Computed values

Crystal, Symmetry, Case, Theory, Remark, Result
cubic AuCu4In, #216, "neutral Cu monovacancy (V_Cu), 24 atoms/cell", r²SCAN, -, electronic density of states near the Fermi level (within about 0.4 eV) 0.321 states/eV per atom
monoclinic Ti3MoCo2Si2Ge, #6, -, r²SCAN, -, electronic density of states near the Fermi level (within about 0.4 eV) 0.535 states/eV per atom
monoclinic Zr3Ta4C7, #12, "Hf at the Zr position (Hf_Zr) (site 1 of 2), 1 out of 9", HSE, -, electronic density of states near the Fermi level (within about 0.4 eV) 0.210 states/eV per atom
tetragonal Ca2Ru2O7, #141, -, vdW-DF2, -, electronic density of states near the Fermi level (within about 0.4 eV) 0.713 states/eV per atom
tetragonal Sc3HfPt12, #123, -, GGA-PBEsol, -, electronic density of states near the Fermi level (within about 0.4 eV) 0.519 states/eV per atom
cubic CuRh2O4, -, "S at the O position (S_O), 1 out of 16", GGA-PBEsol, "doubtful: the cells may be in different spin or electronic states, so their differences needn't come from the stated change", electronic density of states near the Fermi level (within about 0.4 eV) 0.858 states/eV per atom
tetragonal ScTi2Al4, #139, -, HISS, -, electronic density of states near the Fermi level (within about 0.4 eV) 0.548 states/eV per atom
tetragonal CaPt7Sb2P2, #139, "In at the Sb position (In_Sb), 1 out of 4", SCAN+rVV10, -, electronic density of states near the Fermi level (within about 0.4 eV) 0.339 states/eV per atom
hexagonal Nb4InGaB2, #187, "neutral Ga on the In site (Ga_In), 32 atoms/cell", MS1, -, electronic density of states near the Fermi level (within about 0.4 eV) 0.313 states/eV per atom
Nb6FeRh, Pm-3, -, r2SCAN+rVV10, -, electronic density of states near the Fermi level (within about 0.4 eV) 0.747 states/eV per atom
tetragonal AgCu2, #139, -, BEEF-vdW, -, electronic density of states near the Fermi level (within about 0.4 eV) 0.279 states/eV per atom
tetragonal Mg2ScZn, #139, "Ta at the Sc position (Ta_Sc), 1 out of 10", r2SCAN+D3(BJ)-ATM, -, electronic density of states near the Fermi level (within about 0.4 eV) 0.440 states/eV per atom
InGa4AsSb4, R3m, "neutral As-on-Sb antisite (site 4 of 4), 30-atom cell", GGA-PBEsol, -, electronic density of states near the Fermi level (within about 0.4 eV) 0.067 states/eV per atom
cubic MoPtNi4, #216, "Zn at the Ni position (Zn_Ni), 1 out of 16", r²SCAN, -, electronic density of states near the Fermi level (within about 0.4 eV) 0.948 states/eV per atom
hexagonal Ru2B3, #194, "Bi at the Ru position (Bi_Ru), 1 out of 16", DFT-LDA, -, electronic density of states near the Fermi level (within about 0.4 eV) 0.311 states/eV per atom
HfZr4Nb2N7, Cm, -, r2SCAN+SOC, -, electronic density of states near the Fermi level (within about 0.4 eV) 0.338 states/eV per atom
orthorhombic CaZr2Ir2, #69, -, BEEF-vdW, -, electronic density of states near the Fermi level (within about 0.4 eV) 0.670 states/eV per atom
tetragonal CaZn6Ge2, #123, -, N12, -, electronic density of states near the Fermi level (within about 0.4 eV) 0.271 states/eV per atom
tetragonal TiMnAl2, #123, "neutral interstitial C (C_i), 32 atoms/cell", HSE, -, electronic density of states near the Fermi level (within about 0.4 eV) 0.371 states/eV per atom; spin polarisation in the vicinity of the Fermi level -28.10 %; net spin magnetisation per cell 31.92 Bohr magnetons; maximum site-projected spin moment 3.589 Bohr magnetons
monoclinic Sr8RhAu2, #12, "Ag at the Au position (Ag_Au), 1 out of 6", optB88-vdW, -, electronic density of states near the Fermi level (within about 0.4 eV) 0.665 states/eV per atom
VIrO5, C2/c, "neutral Ir vacancy, 28-atom cell", r²SCAN, -, electronic density of states near the Fermi level (within about 0.4 eV) 0.312 states/eV per atom; spin polarisation in the vicinity of the Fermi level -18.36 %; maximum site-projected spin moment 0.756 Bohr magnetons
hexagonal Ta2WVS8, #187, "P at the S position (P_S) (site 4 of 4), 1 out of 24", HSE06+D3(BJ), -, electronic density of states near the Fermi level (within about 0.4 eV) 0.203 states/eV per atom; maximum site-projected spin moment 1.085 Bohr magnetons
trigonal Ir2Rh7, #162, -, r²SCAN, -, electronic density of states near the Fermi level (within about 0.4 eV) 1.223 states/eV per atom
orthorhombic Ti4Nb12GaB15, #42, -, r2SCAN-L, -, electronic density of states near the Fermi level (within about 0.4 eV) 0.308 states/eV per atom
orthorhombic MgHfSb, #69, -, optB88-vdW, -, electronic density of states near the Fermi level (within about 0.4 eV) 0.445 states/eV per atom
HfNb2V3N6, P3m1, "neutral Hf vacancy, 48-atom cell", r2SCAN+SOC, -, electronic density of states near the Fermi level (within about 0.4 eV) 0.356 states/eV per atom
Zr3Pd4Sb4, P1, -, r²SCAN, -, electronic density of states near the Fermi level (within about 0.4 eV) 0.311 states/eV per atom
orthorhombic Sr2Pd3P3, #71, "Ca at the Sr position (Ca_Sr) (next to 6 P and 8 Pd), Ca doping level: 25%", HSE, -, electronic density of states near the Fermi level (within about 0.4 eV) 0.228 states/eV per atom
body-centered cubic Au, -, "Co on a lattice site (Co_Au), Co doping level: 6.25%", r2SCAN+SOC, -, electronic density of states near the Fermi level (within about 0.4 eV) 0.313 states/eV per atom; net spin magnetisation per cell 2.132 Bohr magnetons; maximum site-projected spin moment 2.084 Bohr magnetons; max. abs. orbital moment on a single atom 0.051 Bohr magnetons
Au4In2Sb, P21/m, "neutral In vacancy (8-fold site), 28-atom cell", GGA-PBEsol, -, electronic density of states near the Fermi level (within about 0.4 eV) 0.384 states/eV per atom
hexagonal YZnGe, #194, -, r²SCAN, -, electronic density of states near the Fermi level (within about 0.4 eV) 0.215 states/eV per atom
Ni3Bi2Se2, I213, -, GGA-PBEsol, -, electronic density of states near the Fermi level (within about 0.4 eV) 0.387 states/eV per atom